Calculated properties

diamond(100)-(2×1), with one H on each dimer atom, after replacing 1.0 H per nm² by Br, lateral cell area of 1.01 nm² by rev-vdW-DF2//r2SCAN+rVV10 (remark: r2SCAN+rVV10 missed its lab check on level shifts) -> shift of the vacuum level from the unmodified surface (against the potential deep in the slab) 0.43 eV
hydroxylated tetragonal SrTiO3(001) (SrO termination, reconstructed) with Sr-Sr bridging OH and lattice OH, after replacing 3.3 OH per nm² with F, lateral cell area of 1.21 nm² by rev-vdW-DF2//r2SCAN+rVV10 -> shift of the vacuum level from the unmodified surface (against the potential deep in the slab) 1.15 eV
initially bare Si0.5Ge0.5(100)-p(2×2) with buckled dimers after adsorption of 3.3 H per nm², lateral cell area of 1.23 nm² by RPBE//r2SCAN+rVV10 (remark: one random arrangement of the alloy; r2SCAN+rVV10 missed its lab check on level shifts) -> shift of the vacuum level from the unmodified surface (against the potential deep in the slab) -0.08 eV
hydroxylated SnO2(rutile)(110), 4.7 nm⁻² terminal / 4.7 nm⁻² bridging OH, with 2.3 nm⁻² OH → Br, lateral cell area of 1.29 nm² by rev-vdW-DF2//r2SCAN+rVV10 (remark: sensitive to the slab's thickness) -> shift of the vacuum level from the unmodified surface (against the potential deep in the slab) 0.43 eV